According to ωB97M-V//ωB97X-D3(BJ) (ωB97X-V for some structures), the gas-phase oxidative addition Ru(PhEt) + H2O → RuH(PhEt)(OH) (PhEt: ethylbenzene) (remark: this method missed its lab check on transition metals' reaction enthalpies) has a reaction enthalpy ΔHr (298 K) of -150.4 kJ/mol, a reaction Gibbs free energy (T = 100 °C, p = 1 bar) of -88.4 kJ/mol, a reaction Gibbs free energy (T = 200 °C, p = 1 bar) of -71.5 kJ/mol, a reaction Gibbs free energy (T = 300 °C, p = 1 bar) of -54.6 kJ/mol and a reaction Gibbs free energy (T = 400 °C, p = 1 bar) of -37.8 kJ/mol. According to r2SCAN+rVV10, a Si atom (bonded to 3 Ru of the surface) of reacted SiI4 (split into Si (on Ru) and 4 × I (on Ru)) on clean Ru(0001) (adsorbed at an areal density of 0.99/nm²) (remark: other products may be lower) has a closest Si–Ru contact distance to the surface of 2.30 Å, a length of the longest bond from silicon to surface ruthenium of 2.58 Å and a height relative to the topmost heavy atom of the surface before adsorption of 1.8 Å. At the r2SCAN on r2SCAN+rVV10 geometries level, the reaction Si-O + H2O → Si-OH + H-O of one molecule with one Si-O bond in HfSiO₄ (amorphous) (attack on Si with 4 O ligands, at one bond of length 1.65 Å selected for a low TS, leaving O attached to 1 Si and 2 Hf at 102° and 127° relative to the bond) (remark: the same calculation in r2SCAN+rVV10 missed its lab check on reaction energies; a learned potential made the glass; other bonds change too; the search is unsure in glasses with a metal; the attacked bond doesn't fully break) shows a ΔrE relative to the infinitely separated molecule and glass, negative if exoergic of -0.52 eV. At the rev-vdW-DF2 on r2SCAN+rVV10 geometries level, one HF molecule in densified non-crystalline SiO₂ (guest in the most stable position of one cell, its centre 2.53 Å from the nearest atom of the empty glass, nearest guest–host pair H–O at 1.63 Å) (remark: not checked against measurements; the glass is a bond-switching model) shows a ΔE_sol (free gas → dissolved state, negative if exothermic) of -0.32 eV. According to transition-state theory on rev-vdW-DF2//r2SCAN+rVV10, HfI4 adsorbed on a full inhibitor layer of butylphosphonic acid (bound by BuPO3H2 → PC4H10O3* + ½ H2; 5.4 per nm²), less one molecule per cell, on clean W(110) (1.48 nm² slab cell, gas phase at 10 Pa) (remark: not checked against measurements; the reference layer relaxed to a lower form; with estimated vibrations) has a common logarithm of the fraction of sites occupied by the intact molecule at equilibrium at 250 °C, disregarding reactions of -9.5. According to LDA, rutile TiO2 ((110) film strained 25% of the way to the lattice of RhO2, space group Cmmm, the ideal rutile cell's axes a ≤ b, single domain at 0 K and fixed strain) (remark: the same calculation in r2SCAN+rVV10 missed its lab check; undoped rutile TiO2 comes out much too soft) has an out-of-plane dielectric constant between fields of ±1 MV/cm of 196, an induced OOP polarization at a bias field of 1 MV/cm of 17.25 μC/cm2 and a stored energy density U (E = 1 MV/cm, out of plane) of 7.36 J/cm³. According to rev-vdW-DF2, SiHCl₂* on Si-terminated TiSi(210) (cell axes b < c < a) has an adsorbate net charge from Bader charge analysis of -0.71 e, a Δφ on adsorption at 0.97 nm² per adsorbate of 0.23 eV and an upper end of the adsorbate's harmonic vibrational spectrum of 2073 cm⁻¹. According to GGA-PBEsol, antipolar orthorhombic (Pbca) HfO₂ doped with 6.25 cat.% Ti (coherent with the (111) plane of the polar phase at -3% biaxial strain, in its own most stable orientation, one SQS supercell (Hf₃₀Ti₂O₆₄)) (remark: not checked against measurements) has a ΔE relative to the polar Pca2_1 film of -27.6 meV per formula unit. According to r²SCAN, an O atom (bonded to 1 In, 1 Ga and 1 Zn; 3.39 Å from the defect) at an O vacancy (charge +2; the missing O was bonded to 1 In and 3 Zn; nearest metals Zn at 2.2 Å, Zn at 2.6 Å, In at 2.7 Å, Zn at 2.7 Å and Zn at 3.3 Å) in amorphous 3:1:1 indium-gallium-zinc oxide (remark: such values missed their lab check; a learned potential made the glass) has an oxygen-17 quadrupolar coupling C_Q of 4.90 MHz and an electric field gradient asymmetry parameter of 0.71. According to r2SCAN+rVV10, the reaction C3H8(g) → CH(CH3)2* + H* (dissociative adsorption) at two neighbouring top atoms (bare C and bare C) on otherwise H-covered 4H-SiC(000-1) (0.98 nm² cell) has a new C-C bond length in the product of 1.60 Å and a r(H-C), bond formed, in the product geometry of 1.10 Å. According to rev-vdW-DF2, SiMe3(OH) adsorbed on bare Rh(111) (molecular adsorption, coverage 1.01 nm⁻²) (remark: the same calculation in r2SCAN+rVV10 missed its lab check) has a binding energy to the surface (negative if bound) of -0.82 eV. According to PBE0-D3(BJ)/SMD//B3LYP-D4, the aqueous cleavage of the Ge-O bond of Ge(GeH3)3-OGeH3 (a cluster model of germanium's native oxide) by OH⁻ (1 M etchant, 3 more waters treated explicitly, associative channel) (remark: this method missed its lab check) has a Gibbs free energy of the reactant complex relative to the separated reactants at 25 °C of 28.3 kJ/mol, a free energy of TS1 (Ge–O formation with H transfer) relative to the isolated reactants at 25 °C of 38.4 kJ/mol, a Gibbs free energy change for forming the intermediate adduct from the separated reactants at 25 °C of 39.5 kJ/mol and a ΔGPC relative to isolated reactants (T = 25 °C) of 14.1 kJ/mol. At the PBE0-D3(BJ)//ωB97X-D3(BJ) level, an intermediate of the gas-phase ligand exchange Rh(acac)3 + BH3 → RhH(acac)2 + BH2OC(CH3)(CHC(CH3)(O)) (singlet, with both the old and the new bonds; acac: acetylacetonate) (remark: not checked against measurements) shows a H_rel (298 K, separated reactants as zero) of -88.7 kJ/mol. At the HSE06 level, an O vacancy with added F near the interface of amorphous SiO2 on amorphous InGaZnO4 (model 2) (0.5 Å into the amorphous InGaZnO4 from interface 2) (remark: one site in one model) shows an integrated spin density in charge state +1 of 0.00 μ_B, a F–Si bond length, the shortest bond of the F atom, in charge state +1 of 1.612 Å and an IAO charge of the F atom, charge state +1 of -0.50 e. At the binary-encounter-Bethe (BEB) theory on Hartree-Fock orbitals with an ωB97M-V threshold level, gaseous StBu (name: tert-butanethiyl radical) (remark: not checked against measurements) shows a ⟨σ_ion v⟩ for Maxwellian electrons at kT_e = 2 eV of 3.5e-16 m³/s, a ⟨σ_ion v⟩ for Maxwellian electrons at kT_e = 3 eV of 2.7e-15 m³/s, a ⟨σ_ion v⟩ for Maxwellian electrons at kT_e = 5 eV of 1.8e-14 m³/s and a ⟨σ_ion v⟩ for Maxwellian electrons at kT_e = 10 eV of 9.5e-14 m³/s. According to DD-PBE0, the +2 charge state of the peroxide created when holes self-trap in amorphous 4:2:3 In-Ga-Zn oxide (in the few-Å vicinity of a VBM O atom, initially threefold coordinated (Ga 1.83 Å, Zn 1.89 Å, Zn 1.92 Å), electron chemical potential at the CBM, w.r.t. the pristine film) (remark: a learned potential made the glass; not checked against measurements, and a related check on crystals missed; one site in one model) has a formation energy in charge state +2 of 3.51 eV. According to r2SCAN-D4//ωB97X-D3(BJ), the gas-phase formation of AlH(SiH₃)(CH₃) and SiH₃CH₃ from AlH(CH₃)₂ and Si₂H₆ by silylation (remark: not checked against measurements) has an activation enthalpy at 298 K relative to the separated reactants on the singlet surface of 109.3 kJ/mol. At the r²SCAN level, Ni-site Ti at the (110) twin boundary in NiSi (MnP structure type) (Ni-site substitution at the loosest site, GB area per solute 0.68 nm²) (remark: not checked against measurements) shows a segregation energy relative to a substitutional site in bulk NiSi (negative = favorable segregation) of -0.51 eV. According to rev-vdW-DF2, solid Cd(Me)2 (molecular solid, space group: P21/c, formula units per primitive cell: 4) (remark: this method missed its lab check on differences between like compounds; probably too high, as the crystal has no thermal expansion or disorder) has an entropy of sublimation at 298 K and 1 bar of 151 J/(mol K). According to PBEsol on r2SCAN+rVV10 geometries, a wurtzite-phase Al₀.₆₇Sc₀.₃₃N(0001) layer between two molybdenum (110) contacts held at the same potential (8 cation planes thick, ordered alloy with zigzag chains of the rarer cation, bcc Mo strained to fit the film, abrupt single-domain model, with 2/3 N added for each outermost cation at its top interface, at the bottom electrode) (remark: the same calculation in r2SCAN+rVV10 missed its lab check; an electrode reconstructed; includes any change in the interface's bonding) has a ferroelectric modulation of the electron barrier height (polarisation away from minus towards the electrode) of -0.27 eV. At the rev-vdW-DF2 level, H loss from H₂O* to give OH* and H* on the Si-terminated (112) facet of tetragonal-phase MoSi₂ already carrying 12.1 O adatoms per nm² (in-plane cell area 1.24 nm²) (remark: the layer has a lower arrangement that the search missed; the surface itself rearranges; may include a further rebuilding of the surface) shows an O–H distance in the transition state, breaking bond of 1.41 Å, a magnitude of the imaginary frequency at the transition state in the rigid-slab approximation of 1110 cm⁻¹, a net charge on the adsorbate at the saddle point (Bader partitioning) of -0.60 e and an E_ZPE(TS) − E_ZPE(IS) of -0.16 eV. At the ωB97M-V//ωB97X-D3(BJ) level, the gas-phase dissociative electron attachment e⁻ + SnF3Br → SnF2Br⁻ + F (remark: not checked against measurements) shows a thermochemical reaction threshold ΔE(0 K) of 0.45 eV. According to harmonic transition-state theory on RPBE//rev-vdW-DF2, the reaction AlH(CH3)2F* → Al(CH3)2F* + H* on Al/Ir-terminated IrAl(110) (remark: a bond is so stretched that an adsorbate may be little more than its pieces) has a log10 k_fwd (s⁻¹) at 200 °C of 12.4, a log10 k_fwd (s⁻¹) at 300 °C of 12.6 and a log10 k_fwd (s⁻¹) at 400 °C of 12.7. At the ωB97M-V/C-PCM//B3LYP-D4 level, the aqueous reaction H3PO4 + B(OH)2(OB(OH)2) → P(O)(OH)2(OB(OH)2) + B(OH)3 (undissociated molecules at 1 mol/L in pure water, no explicit solvent) (remark: checked against only a few measurements) shows a Gibbs free energy of reaction at 25 °C of 1.1 kJ/mol.